| Formula | System | Method | Oxygen-17 quadrupole coupling constant (QCC) [MHz] | Spin-up minus spin-down electron count in the atom's Voronoi cell [electrons] |
|---|---|---|---|---|
| α-quartz SiO2 | C atom occupying an O lattice site paired with a P atom occupying a Si lattice site, charge +1, spin 1, about C1 symmetry, nucleus: O with 2 Si at 1.61 to 1.62 Å, 2.7 Å from the atom with the most spin | r2SCAN on HSE06 geometries | -4.82 | 0.038 |